Al3 N4 Sc1 (space group P3m1, No. 156) / LDA / effective mass of electrons 0.92 m0
B2 Ba2 Hg1 O6 (space group R-3m, No. 166), pressurized to 7.5 GPa / PBE (remark: doubtful) / hole eff. mass (directional harmonic avg.) 1.316 m0